HfNbFe3Al (No. 160) by GGA-PBEsol → modulus of elasticity in shear 103 GPa, E-modulus 262 GPa
Hf3ReOs3Ir9 (No. 225) by r²SCAN → modulus of elasticity in shear 190 GPa, E-modulus 474 GPa
hexagonal perovskite cesium magnesium chloride by r²SCAN → modulus of elasticity in shear 8 GPa, E-modulus 21 GPa
PbSn3Se4 (No. 221) by r2SCAN+rVV10 → modulus of elasticity in shear 32 GPa, E-modulus 80 GPa
Ti3MoFe8 (No. 160) by r²SCAN → modulus of elasticity in shear 97 GPa, E-modulus 241 GPa
Y2CdTi2S7 (No. 12) by GGA-PBEsol → modulus of elasticity in shear 42 GPa, E-modulus 110 GPa
V9TlSn2 (No. 165) by r²SCAN → modulus of elasticity in shear 67 GPa, E-modulus 169 GPa
MnGaAlTe3Se (No. 31) by r2SCAN+rVV10 → modulus of elasticity in shear 18 GPa, E-modulus 45 GPa
CsFeMoO5 (P212121) by r²SCAN → modulus of elasticity in shear 8 GPa, E-modulus 21 GPa
V3Ni2Si (No. 227) by r²SCAN → modulus of elasticity in shear 110.3 GPa, E-modulus 279 GPa
CoFeIn2O6 (P3m1) by r2SCAN+U → modulus of elasticity in shear 75 GPa, E-modulus 198 GPa
Rh3B7O13Br (No. 219) by r²SCAN → modulus of elasticity in shear 117 GPa, E-modulus 290 GPa